At the PBEsol level, InGeP (P3m1) (+1.5% biaxial strain parallel to (0001), zero out-of-plane strain) shows an energy relative to the unstrained cell of 4.833 meV/atom and a mean in-plane stress, positive in tension of 2.181 GPa.
At the rev-vdW-DF2 level, GaIn3Se4 (P3m1) (-1.6% [11-20] uniaxial strain) shows an energy relative to the unstrained cell of 1.393 meV/atom and a uniaxial stress, positive in tension of -0.959 GPa.
According to r2SCAN+SOC, PtZrSi (Pnma) (+3.6% [100] uniaxial strain) has an energy relative to the unstrained cell of 14.14 meV/atom and a uniaxial stress, positive in tension of 7.429 GPa.
According to SevenNet-0 (machine-learned potential), PtAuO2 (P2/m) (-3% uniaxial strain along [001]) has an energy relative to the unstrained cell of 3.706 meV/atom and a uniaxial stress, positive in tension of -2.491 GPa.
According to SevenNet-0 (machine-learned potential), Hf4C2AsSe (P-6m2) (biaxially strained by -0.75% in the (0001) plane) has an energy relative to the unstrained cell of 1.348 meV/atom and a mean in-plane stress, positive in tension of -1.812 GPa.
At the rVV10 level, C8H7ClO2Ru (P-1) (+2% biaxial strain in the (001) plane) (remark: doubtful: the cell isn't fully relaxed) shows an energy relative to the unstrained cell of 0.449 meV/atom and a mean in-plane stress, positive in tension of 0.333 GPa.
At the PET-OMAD-S (machine-learned potential) level, W3Ta5 (P4/mmm) (-2.4% axial strain along [001] at fixed cross-section) shows an energy relative to the unstrained cell of 8.818 meV/atom and a uniaxial stress, positive in tension of -7.148 GPa.
At the r2SCAN+D3(BJ) level, C6H18N8O6S2 (P-1) (-2.4% biaxial strain in the (001) plane) shows an energy relative to the unstrained cell of 1.225 meV/atom and a mean in-plane stress, positive in tension of -0.985 GPa.
According to PET-OMat-S (machine-learned potential), LiCd2InSe4 (I-42m) (-1.5% biaxial strain in the (001) plane) has an energy relative to the unstrained cell of 1.609 meV/atom and a mean in-plane stress, positive in tension of -0.613 GPa.
At the LDA level, orthorhombic Cu2BaSe2 (+3% biaxial strain parallel to (001), zero out-of-plane strain) shows an energy relative to the unstrained cell of 17.24 meV/atom and a mean in-plane stress, positive in tension of 4.268 GPa.
According to rev-vdW-DF2, C3S2 (Cmce) (+4.5% [100]/[010] shear strain) has an energy relative to the unstrained cell of 0.383 meV/atom and a shear stress of 0.134 GPa.
According to rigid-ion Morse (force field), BaSr2Ti3O9 (P-3m1) (+2.4% uniaxial strain along [11-20]) has an energy relative to the unstrained cell of 5.153 meV/atom and a uniaxial stress, positive in tension of 5.506 GPa.
According to CHGNet 0.3.0 (machine-learned potential), cubic perovskite FeSrO3 (Pm-3m) (biaxially strained by +2% in the (111) plane) has an energy relative to the unstrained cell of 6.082 meV/atom and a mean in-plane stress, positive in tension of 3.889 GPa.
According to OFR2, AlAsSSe3 (P1) (-0.8% [010] uniaxial strain) has an energy relative to the unstrained cell of 0.128 meV/atom and a uniaxial stress, positive in tension of -0.121 GPa.
According to EAM (force field), W5Ti2 (Fmmm) (biaxially strained by -1.5% in the (001) plane) has an energy relative to the unstrained cell of 11.01 meV/atom and a mean in-plane stress, positive in tension of -7.404 GPa.
At the MACE-MPA-0 (machine-learned potential) level, Mn2CaP2 (I4/mmm) (biaxially strained by +0.5% in the (001) plane) shows an energy relative to the unstrained cell of 0.520 meV/atom and a mean in-plane stress, positive in tension of 1.109 GPa.
According to r2SCAN+D3(BJ), alpha-As2Te3 (C2/m) (+3% uniaxial strain along [001]) has an energy relative to the unstrained cell of 2.786 meV/atom and a uniaxial stress, positive in tension of 1.040 GPa.
At the r2SCAN level, MoCs3O3H3 (R3) (-1% [1-100] uniaxial strain) shows an energy relative to the unstrained cell of 0.248 meV/atom and a uniaxial stress, positive in tension of -0.316 GPa.
At the PET-OMat-S (machine-learned potential) level, CaSiP2O8 (C2/c) (-1.2% uniaxial strain along [001]) shows an energy relative to the unstrained cell of 0.684 meV/atom and a uniaxial stress, positive in tension of -1.628 GPa.
According to rev-vdW-DF2, PtHf2Se3Te3 (Cm) (-0.8% [100] uniaxial strain) has an energy relative to the unstrained cell of 0.191 meV/atom and a uniaxial stress, positive in tension of -0.251 GPa.
According to PET-OMat-S (machine-learned potential), Pd4FeMn3 (P2/m) (biaxially strained by -0.5% in the (001) plane) has an energy relative to the unstrained cell of 0.561 meV/atom and a mean in-plane stress, positive in tension of -1.233 GPa.
According to CHGNet 0.3.0 (machine-learned potential), C40 TaSi2 (P6422) (-1.5% biaxial strain in the (0001) plane) has an energy relative to the unstrained cell of 5.230 meV/atom and a mean in-plane stress, positive in tension of -3.484 GPa.
At the PBEsol level, Co3Pt (I4/mmm) (-1.5% uniaxial strain along [001]) shows an energy relative to the unstrained cell of 1.591 meV/atom and a uniaxial stress, positive in tension of -2.842 GPa.
At the LDA level, ZnCu2CrN (P4/mmm) (biaxially strained by -3% in the (001) plane) shows an energy relative to the unstrained cell of 22.95 meV/atom and a mean in-plane stress, positive in tension of -12.05 GPa.
According to GFN1-xTB (tight binding), Ga5PAs4 (Imm2) (biaxially strained by -1.5% in the (001) plane) has an energy relative to the unstrained cell of 3.094 meV/atom and a mean in-plane stress, positive in tension of -1.418 GPa.
According to PBEsol, CuAgGeS3 (Cm) (-2.25% biaxial strain in the (001) plane, other dimensions held) has an energy relative to the unstrained cell of 10.90 meV/atom and a mean in-plane stress, positive in tension of -3.975 GPa.
At the r2SCAN+D3(BJ) level, SiP2O6F2 (P-3) (biaxially strained by +0.75% in the (0001) plane) shows an energy relative to the unstrained cell of 0.367 meV/atom and a mean in-plane stress, positive in tension of 1.057 GPa.
At the PET-MAD-S 1.6 (machine-learned potential) level, SnZn2GeN4 (Pmn2_1) (biaxially strained by +2.25% in the (010) plane) shows an energy relative to the unstrained cell of 12.38 meV/atom and a mean in-plane stress, positive in tension of 6.946 GPa.
At the PBEsol level, Fe2Si (P-3m1) (+1.6% uniaxial strain along [0001], other dimensions held) shows an energy relative to the unstrained cell of 3.679 meV/atom and a uniaxial stress, positive in tension of 6.954 GPa.
According to r2SCAN+SOC, Ga3AlAu4Zr4 (P-43m) (+2% [001] uniaxial strain) has an energy relative to the unstrained cell of 2.865 meV/atom and a uniaxial stress, positive in tension of 2.229 GPa.
According to r2SCAN+D3(BJ), AlGaS3 (Cmc2_1) (-2.25% biaxial strain parallel to (010), zero out-of-plane strain) has an energy relative to the unstrained cell of 13.67 meV/atom and a mean in-plane stress, positive in tension of -5.105 GPa.
According to SevenNet-l3i5 (machine-learned potential), SnNb2Ca2Ge (Cmcm) (+1% [010] uniaxial strain) has an energy relative to the unstrained cell of 0.484 meV/atom and a uniaxial stress, positive in tension of 0.648 GPa.